With r2SCAN, we obtain for AcC2CsO6 (No. 15) a C 2p orbital occupancy per atom of 1.4, a VBM-referenced center of mass of the occupied C 2p partial DOS of -5.70 eV, an O 2p orbital occupancy per atom of 4.7 and a VBM-referenced center of mass of the occupied O 2p partial DOS of -2.82 eV.
Calculations on Au3CuLa2 (No. 69) with r2SCAN yield an Au 5d orbital occupancy per atom of 9.6 and a centroid of the occupied Au 5d PDOS (EF = 0) of -4.88 eV.
With r2SCAN+rVV10, we obtain for As3La8SeTe4 (No. 166) a La 5d orbital occupancy per atom of 2.1, a La 4f orbital occupancy per atom of 0.2, a centroid of the occupied La 4f PDOS (EF = 0) of -2.25 eV, an As 4s orbital occupancy per atom of 1.5, a centroid of the occupied As 4s PDOS (EF = 0) of -10.63 eV and an As 4p orbital occupancy per atom of 3.7.
Calculations on Co8HfY3 (No. 160) with r2SCAN yield an Y 4d orbital occupancy per atom of 2.4, a centroid of the occupied Y 4d PDOS (EF = 0) of -2.51 eV, a Hf 5d orbital occupancy per atom of 3.1, a centroid of the occupied Hf 5d PDOS (EF = 0) of -2.55 eV, a Co 3d orbital occupancy per atom of 7.8 and a centroid of the occupied Co 3d PDOS (EF = 0) of -2.32 eV.
With r2SCAN, we obtain for CaIn2LaRh4 (No. 187) an In 5s orbital occupancy per atom of 1.2, a centroid of the occupied In 5s PDOS (EF = 0) of -5.95 eV, an In 5p orbital occupancy per atom of 2.0 and a centroid of the occupied In 5p PDOS (EF = 0) of -2.70 eV.
Calculations on ordered W0.75Mo0.25TeSe (No. 156) with r2SCAN+rVV10 yield a W 5d orbital occupancy per atom of 5.0, a VBM-referenced center of mass of the occupied W 5d partial DOS of -3.07 eV, a Mo 4d orbital occupancy per atom of 5.5, a VBM-referenced center of mass of the occupied Mo 4d partial DOS of -2.36 eV, a Te 5s orbital occupancy per atom of 1.8 and a VBM-referenced center of mass of the occupied Te 5s partial DOS of -11.39 eV.
With r2SCAN+U, we obtain for FO3V2 (No. 5) a V 3d orbital occupancy per atom of 3.0, a VBM-referenced center of mass of the occupied V 3d partial DOS of -3.04 eV, an O 2p orbital occupancy per atom of 4.9, a VBM-referenced center of mass of the occupied O 2p partial DOS of -4.23 eV, a F 2p orbital occupancy per atom of 5.6 and a VBM-referenced center of mass of the occupied F 2p partial DOS of -6.04 eV.
Calculations on Au4GeSb3Sr2 (No. 115) with r2SCAN+rVV10 yield a Sb 5s orbital occupancy per atom of 1.8, a centroid of the occupied Sb 5s PDOS (EF = 0) of -9.91 eV, a Sb 5p orbital occupancy per atom of 4.0 and a centroid of the occupied Sb 5p PDOS (EF = 0) of -3.60 eV.
Calculations on CdP2Sn chalcopyrite with r2SCAN+rVV10 yield a Cd 4d orbital occupancy per atom of 10, a VBM-referenced center of mass of the occupied Cd 4d partial DOS of -8.36 eV, a Sn 5s orbital occupancy per atom of 1.2, a VBM-referenced center of mass of the occupied Sn 5s partial DOS of -8.40 eV, a Sn 5p orbital occupancy per atom of 2.2 and a P 3p orbital occupancy per atom of 4.1.
With r2SCAN, we obtain for K4Mo2O6S2·3H2O (No. 15) a K 3p orbital occupancy per atom of 6.0, a VBM-referenced center of mass of the occupied K 3p partial DOS of -11.57 eV, a Mo 4d orbital occupancy per atom of 3.8, a VBM-referenced center of mass of the occupied Mo 4d partial DOS of -3.67 eV, an O 2p orbital occupancy per atom of 4.9 and a VBM-referenced center of mass of the occupied O 2p partial DOS of -2.64 eV.
With r2SCAN, we obtain for Al4CaNi2Y (No. 38) an Y 4d orbital occupancy per atom of 2.1, a centroid of the occupied Y 4d PDOS (EF = 0) of -2.13 eV, a Ni 3d orbital occupancy per atom of 8.9, a centroid of the occupied Ni 3d PDOS (EF = 0) of -2.11 eV, an Al 3p orbital occupancy per atom of 2.5 and a centroid of the occupied Al 3p PDOS (EF = 0) of -2.79 eV.
Calculations on Hg2SbTl6 (No. 189) with r2SCAN yield a Sb 5s orbital occupancy per atom of 1.6, a centroid of the occupied Sb 5s PDOS (EF = 0) of -8.97 eV, a Sb 5p orbital occupancy per atom of 3.3 and a centroid of the occupied Sb 5p PDOS (EF = 0) of -2.72 eV.
Calculations on AgCFeY2 (No. 123) with r2SCAN yield a C 2p orbital occupancy per atom of 3.5 and a centroid of the occupied C 2p PDOS (EF = 0) of -3.04 eV.
Calculations on Br7SeTi3 (No. 143) with r2SCAN+U+rVV10 yield a Ti 3d orbital occupancy per atom of 2.5, a VBM-referenced center of mass of the occupied Ti 3d partial DOS of -2.13 eV, a Se 4p orbital occupancy per atom of 4.6, a VBM-referenced center of mass of the occupied Se 4p partial DOS of -1.95 eV, a Br 4p orbital occupancy per atom of 5.4 and a VBM-referenced center of mass of the occupied Br 4p partial DOS of -3.00 eV.
With r2SCAN, we obtain for Nb14SnTa (No. 123) a Sn 5p orbital occupancy per atom of 2.9 and a centroid of the occupied Sn 5p PDOS (EF = 0) of -3.35 eV.
With r2SCAN, we obtain for La2Pd5Zn2 (No. 123) a Zn 3d orbital occupancy per atom of 9.9 and a centroid of the occupied Zn 3d PDOS (EF = 0) of -7.40 eV.
With r2SCAN, we obtain for AgAuGe2La2 (No. 187) an Au 5d orbital occupancy per atom of 9.5, a centroid of the occupied Au 5d PDOS (EF = 0) of -5.38 eV, a Ge 4s orbital occupancy per atom of 1.4, a centroid of the occupied Ge 4s PDOS (EF = 0) of -8.69 eV, a Ge 4p orbital occupancy per atom of 3.3 and a centroid of the occupied Ge 4p PDOS (EF = 0) of -2.36 eV.
Calculations on ordered AgGa0.5Al0.5 (No. 160) with r2SCAN yield an Ag 4d orbital occupancy per atom of 9.8, a centroid of the occupied Ag 4d PDOS (EF = 0) of -5.59 eV, a Ga 4s orbital occupancy per atom of 1.3, a centroid of the occupied Ga 4s PDOS (EF = 0) of -5.98 eV, a Ga 4p orbital occupancy per atom of 2.2 and a centroid of the occupied Ga 4p PDOS (EF = 0) of -3.91 eV.
With r2SCAN, we obtain for PrPdPb (P-62m) a Pb 6p orbital occupancy per atom of 2.7 and a centroid of the occupied Pb 6p PDOS (EF = 0) of -2.47 eV.
Calculations on Co2In2Y5 (No. 2) with r2SCAN yield an In 5p orbital occupancy per atom of 2.4 and a centroid of the occupied In 5p PDOS (EF = 0) of -1.78 eV.
Calculations on anatase-type O2Zr (No. 141) with r2SCAN yield a Zr 4d orbital occupancy per atom of 1.7, a VBM-referenced center of mass of the occupied Zr 4d partial DOS of -2.68 eV, an O 2p orbital occupancy per atom of 4.9 and a VBM-referenced center of mass of the occupied O 2p partial DOS of -1.68 eV.
With r2SCAN+rVV10, we obtain for C5H3ClCuN2O2 (Pbcm) a N 2p orbital occupancy per atom of 3.2, a VBM-referenced center of mass of the occupied N 2p partial DOS of -6.20 eV, a H 1s orbital occupancy per atom of 0.6, a VBM-referenced center of mass of the occupied H 1s partial DOS of -7.05 eV, a Cl 3p orbital occupancy per atom of 5.7 and a VBM-referenced center of mass of the occupied Cl 3p partial DOS of -1.85 eV.
Calculations on YHfPt (Pnma) with r2SCAN yield an Y 4d orbital occupancy per atom of 2.0, a centroid of the occupied Y 4d PDOS (EF = 0) of -2.11 eV, a Hf 5d orbital occupancy per atom of 3.0, a centroid of the occupied Hf 5d PDOS (EF = 0) of -2.24 eV, a Pt 5d orbital occupancy per atom of 8.8 and a centroid of the occupied Pt 5d PDOS (EF = 0) of -4.08 eV.
With r2SCAN+rVV10, we obtain for Cs2KBiCl6 (P21/c) a Cs 5p orbital occupancy per atom of 6.0, a VBM-referenced center of mass of the occupied Cs 5p partial DOS of -6.32 eV, a K 3p orbital occupancy per atom of 6.0, a VBM-referenced center of mass of the occupied K 3p partial DOS of -11.46 eV, a Bi 6s orbital occupancy per atom of 2.0 and a VBM-referenced center of mass of the occupied Bi 6s partial DOS of -8.54 eV.